Formula  Symmetry  System  Theory  Remark  Result
aluminum platinum gallium germanide Al4Pt2GaGe  P-6m2, #187  -  SevenNet-l3i5 (machine-learned potential)  -  formation energy -0.45 eV per atom
strontium hafnium telluride Sr2HfTe4  Pbam, #55  -  r2SCAN+D3(BJ)  -  electron effective mass m* 0.46 m0
Al2RuCu  Fm-3m  -  DFT (LDA)  -  density of states within about 0.2 eV of the Fermi energy 0.385 states/eV per atom; mean Fermi speed 7.080 10⁵ m/s
barium lanthanum indium nitride BaLa2InN  P4/mmm, #123  -  PET-OMat-S (machine-learned potential)  without LO-TO splitting  highest phonon wavenumber at q = 0 (without LO–TO splitting) 249 cm⁻¹
Ir3Zn intermetallic  I4/mmm, #139  -  PET-OMat-S (machine-learned potential)  -  bulk modulus 265 GPa
sodium mercury indium bromide NaHgInBr6  P312, #149  -  PBEsol+D3(BJ)  doubtful  orientationally averaged effective hole mass (harmonic average) 1.515 m0
AgLaPt  P4/nmm  -  r2SCAN+SOC  -  density of states within about 0.2 eV of the Fermi energy 0.436 states/eV per atom
ordered In0.5Ga0.5As0.5P0.5  P-4m2, #115  uniaxial [001] strain of +1.5%  DFT (LDA)  doubtful: the gap is so narrow that the bands may be crossed or inverted  computed minimum direct energy gap 0.082 eV
indium telluride In2Te5  C2/m, #12  uniaxial [010] strain of +0.75%  r2SCAN+D3(BJ)  without LO-TO splitting  highest phonon wavenumber at q = 0 (without LO–TO splitting) 202 cm⁻¹
B2PSb  R3m  +3% biaxial strain in the (0001) plane  PET-OMat-S (machine-learned potential)  -  mean κ_lat (T = 300 K) 85.84 W/(m K); lattice contribution to the thermal conductivity normal to the c axis at 300 K 83.35 W/(m K); c-axis phonon thermal conductivity κ_ph at T = 300 K 90.82 W/(m K); direction-averaged lattice contribution to the thermal conductivity at 300 K with every element isotopically pure 92.76 W/(m K)
cesium strontium zinc bromide Cs2SrZnBr6  Fm-3m, #225  -  DFT-HSE06  -  calculated density 4.159 g/cc; ⟨d_NN⟩ 2.944 Å; a 11.28 Å; Zn-site bond length averaged over the 6 nearest neighbours 2.637 Å
BaYAg2  P4/mmm  -  DFT-HSE06  -  atomic volume 29.0 Å³ per atom
ordered Cd0.4Zn0.6S0.8Se0.2  Imm2, #44  -  DFT (LDA)  -  formation energy -0.75 eV per atom
Sc2NiAg  P4/mmm  -  AM05  doubtful: it includes the strain energy of another functional's geometry  formation energy -0.38 eV per atom
CdInPSe  R3m  -  PBE0  -  computed E_gap 1.80 eV
MgCu3In2 intermetallic  P-3m1, #164  -  DFT-HSE06  -  density of states within about 0.2 eV of the Fermi energy 0.215 states/eV per atom